MgAl (R$\bar{3}$m), uniaxially strained by -3% along [1$\bar{1}$00] | PET-OMat-S (machine-learned potential) | E(ε) − E(0): 4.449 meV atom⁻¹ | uniaxial stress (tension positive): -2.428 GPa
ThCr2Si2-type LaPd$_{2}$As$_{2}$, under biaxial strain of +2% in the (001) plane, other dimensions fixed | PET-OMAD-S (machine-learned potential) | E(ε) − E(0): 10.66 meV atom⁻¹ | avg. in-plane stress (+ = tension): 4.327 GPa
ScGe$_{2}$SbS$_{5}$, two-dimensional (2D) nanosheet, biaxially strained in plane by +1% | GGA-PBE | E(ε) − E(0): 1.379 meV atom⁻¹ | avg. in-plane σ$_{2D}$ (tension > 0): 1.796 N/m
Y2Sc3N5 (C2/m), +0.75% biaxial strain in the (001) plane | MACE-MPA-0+D3(BJ) (machine-learned potential) | E(ε) − E(0): 1.919 meV atom⁻¹ | avg. in-plane stress (+ = tension): 3.211 GPa
Co$_{3}$PdSi$_{4}$ (R3), uniaxially strained by +1.5% along [0001] | SevenNet-l3i5 (machine-learned potential) | E(ε) − E(0): 1.162 meV atom⁻¹ | uniaxial stress (tension positive): 2.111 GPa
FeNiB2 (Pmn21), +1% biaxial strain in the (001) plane | PET-OMAD-S (machine-learned potential) | E(ε) − E(0): 2.226 meV atom⁻¹ | avg. in-plane stress (+ = tension): 4.563 GPa
K$_{4}$ZnP$_{2}$ (C222$_{1}$), under biaxial strain of +4.5% in the (001) plane, other dimensions fixed | LDA | E(ε) − E(0): 17.80 meV atom⁻¹ | avg. in-plane stress (+ = tension): 1.948 GPa
Ni4Al2BiSb (Pm), +1% uniaxial strain along [001] | PET-OMat-S (machine-learned potential) | E(ε) − E(0): 0.411 meV atom⁻¹ | uniaxial stress (tension positive): 0.860 GPa
NaBaCeAsO6 (#216), -1.5% biaxial strain parallel to (001) | PET-OMat-S (machine-learned potential) | E(ε) − E(0): 5.785 meV atom⁻¹ | avg. in-plane stress (+ = tension): -4.584 GPa
B4As3Sb (Cm), -3% biaxial strain in the (001) plane | GFN1-xTB (tight binding) | E(ε) − E(0): 27.24 meV atom⁻¹ | avg. in-plane stress (+ = tension): -11.03 GPa
Ba3HfTi2O9 (Amm2), +2% uniaxial strain along [001], other dimensions held | GGA-PBE | E(ε) − E(0): 2.707 meV atom⁻¹ | uniaxial stress (tension positive): 3.365 GPa
ZnO (zinc(II) oxide), two-dimensional (2D) nanosheet, biaxially strained in plane by +3% | MACE-MPA-0 (machine-learned potential) | E(ε) − E(0): 32.70 meV atom⁻¹ | avg. in-plane σ$_{2D}$ (tension > 0): 3.889 N/m
zinc-blende ZnS (F$\bar{4}$3m), uniaxially strained by +1.5% along [111] | GGA-PBEsol | E(ε) − E(0): 1.490 meV atom⁻¹ | uniaxial stress (tension positive): 1.818 GPa
GaAlO$_{3}$ (R$\bar{3}$), under biaxial strain of +0.8% in the (0001) plane | PBEsol+D3 | E(ε) − E(0): 1.824 meV atom⁻¹ | avg. in-plane stress (+ = tension): 3.961 GPa
ZrMoO$_{5}$ (Pm), under biaxial strain of -1% in the (010) plane | CHGNet 0.3.0+D3(BJ) (machine-learned potential) | E(ε) − E(0): 1.828 meV atom⁻¹ | avg. in-plane stress (+ = tension): -2.334 GPa
Fe4SnGe7 (Amm2), +2% biaxial strain in the (100) plane | SevenNet-l3i5 (machine-learned potential) | E(ε) − E(0): 6.481 meV atom⁻¹ | avg. in-plane stress (+ = tension): 3.270 GPa
Mg2CdZnO4 (C2/m), +2% biaxial strain in the (100) plane | LDA (remark: doubtful: it includes the strain energy of another functional's geometry) | E(ε) − E(0): 14.32 meV atom⁻¹
Hf2SrBaO6 (P4/mmm, #123), uniaxial [110] strain of +2% | PET-OMAD-S+D3(BJ) (machine-learned potential) | E(ε) − E(0): 4.093 meV atom⁻¹ | uniaxial stress (tension positive): 4.733 GPa
TiCrAlC (P3m1), -1.5% uniaxial strain along [0001] | SevenNet-0 (machine-learned potential) | E(ε) − E(0): 1.590 meV atom⁻¹ | uniaxial stress (tension positive): -2.681 GPa
4H-carborundum, uniaxially strained by +2% along [11$\bar{2}$0] | GFN1-xTB (tight binding) | E(ε) − E(0): 4.837 meV atom⁻¹ | uniaxial stress (tension positive): 6.828 GPa
Ba$_{3}$ZrTi$_{2}$O$_{9}$ (Cmmm), uniaxially strained by +3% along [100] | MACE-MPA-0+D3(BJ) (machine-learned potential) | E(ε) − E(0): 9.143 meV atom⁻¹ | uniaxial stress (tension positive): 7.057 GPa
tetragonal barium titanium oxide (P4mm), uniaxially strained by +0.5% along [001] | PET-OMAD-S (machine-learned potential) | E(ε) − E(0): 0.092 meV atom⁻¹ | uniaxial stress (tension positive): 0.437 GPa
CoNi2Cu2 (R3m), -0.5% biaxial strain in the (0001) plane | EAM (force field) | E(ε) − E(0): 0.597 meV atom⁻¹ | avg. in-plane stress (+ = tension): -1.716 GPa
HfZrGe$_{2}$O$_{8}$ (Pmmm), under biaxial strain of +1% in the (001) plane | PET-OMAD-S+D3(BJ) (machine-learned potential) | E(ε) − E(0): 3.785 meV atom⁻¹ | avg. in-plane stress (+ = tension): 5.399 GPa
Cs (Im-3m), +3% biaxial strain in the (111) plane | GGA-PBEsol (remark: doubtful) | E(ε) − E(0): 0.809 meV atom⁻¹
galena (lead sulphide) (Fm$\bar{3}$m), under biaxial strain of +1% in the (001) plane | PET-OMat-S (machine-learned potential) | E(ε) − E(0): 2.087 meV atom⁻¹ | avg. in-plane stress (+ = tension): 1.204 GPa
Hf$_{2}$W$_{2}$C$_{3}$ (R$\bar{3}$m), uniaxially strained by +1.5% along [0001] | PET-OMat-S (machine-learned potential) | E(ε) − E(0): 2.566 meV atom⁻¹ | uniaxial stress (tension positive): 4.407 GPa
Sr$_{2}$TiSnO$_{6}$ (P4/mmm), sheared by +2.25% between the [110] and [001] axes | rigid-ion Morse (force field) | E(ε) − E(0): 2.098 meV atom⁻¹ | shear stress τ: 2.342 GPa
Ti3VO8 (Cm), +2% biaxial strain in the (001) plane, other dimensions held | GGA-PBEsol (remark: doubtful) | E(ε) − E(0): 12.53 meV atom⁻¹
CaZrCo$_{4}$Si$_{4}$ (C2/m), uniaxially strained by -1.5% along [010] | PET-OMat-S (machine-learned potential) | E(ε) − E(0): 1.984 meV atom⁻¹ | uniaxial stress (tension positive): -2.971 GPa
Ta$_{3}$Nb$_{2}$N$_{5}$ (Amm2), under biaxial strain of +1% in the (001) plane | PET-OMAD-S (machine-learned potential) | E(ε) − E(0): 4.225 meV atom⁻¹ | avg. in-plane stress (+ = tension): 6.406 GPa
CsCl-type PdLi (Pm-3m), -1% biaxial strain in the (001) plane | PET-OMAD-S (machine-learned potential) | E(ε) − E(0): 0.719 meV atom⁻¹ | avg. in-plane stress (+ = tension): -0.901 GPa